Calculated properties

| Crystal | Space group | Method | Result | measured |
|---|---|---|---|---|
| HfTiB2 | P21/m | r2SCAN | volume 11.8 Å³/atom | - |
| rhombohedral Ni$_{3}$InSnSe$_{2}$ | R-3m, no. 166 | r2SCAN | density 7.88 g/cm³; energy above competing phases 64 meV/atom; cohesive energy 3.85 eV/atom; states at Fermi level 0.49 per eV per atom | - |
| orthorhombic lead diiodide | Pnnm, no. 58 | r2SCAN | electronic permittivity by r2SCAN 6.00 | PbI2 (P-3m1): electronic permittivity 6.1 (in the basal plane, infrared reflectivity) |
| Sr2PI | R-3m | HSE06 with spin-orbit coupling | calculated band gap 2.23 eV | - |
| tetragonal SmAuAs$_{2}$ | P4/nmm, no. 129 | r2SCAN+rVV10 | volume 20.8 Å³/atom | - |
| monoclinic Sn$_{2}$OBr$_{2}$ | C2/m, no. 12 | HSE06 | calculated band gap 3.02 eV | - |
| trigonal Bi$_{2}$Br$_{3}$Cl$_{3}$ | P-3, no. 147 | G0W0 with the Bethe-Salpeter equation (from r2SCAN) | calculated optical gap by G0W0 and the Bethe-Salpeter equation 4.23 eV; energy of the lowest direct exciton by G0W0 and the Bethe-Salpeter equation 4.26 eV; calculated binding energy of the exciton that the optical gap counts 0.53 eV | - |
| monoclinic PbSn(BF$_{4}$)F$_{3}$ | Cc, no. 9 | r2SCAN | volume 16.0 Å³/atom | - |
| tetragonal K$_{2}$CdI$_{2}$F$_{2}$ | I4/mmm, no. 139 | r2SCAN | electronic permittivity 3.17 | - |
| Ag2ZrCl6 | P-31m | r2SCAN+D4 | density 3.98 g/cm³; energy above competing phases -6 meV/atom | - |
| tetragonal Pt$_{4}$Hg$_{2}$Si | P4/mmm, no. 123 | r2SCAN | net moment 0.00 μB/atom | - |
| tetragonal sodium tetrathiostannate | P-42$_{1}$c, no. 114 | HSE06 | calculated least direct gap 3.21 eV; calculated band gap with spin-orbit coupling 3.21 eV | Na4SnS4 (tetragonal, second modification): band gap 3.25 eV |
| 1T-hafnium disulphide | P-3m1, no. 164 | r2SCAN, of the electrons alone, at long wavelengths | birefringence 0.780; refractive index 2.737 | refractive index 2.49 |
| Zr3Ge | I-42m | r2SCAN+rVV10 | density 6.88 g/cm³; energy above competing phases 65 meV/atom; cohesive energy 6.06 eV/atom; states at Fermi level 1.13 per eV per atom | - |
| monoclinic La$_{3}$Y$_{3}$Ir$_{2}$ | P2$_{1}$/m, no. 11 | r2SCAN | volume 29.6 Å³/atom | - |
| tetragonal RaSeO$_{4}$ | I4$_{1}$/a, no. 88 | PBEsol | volume 16.6 Å³/atom | - |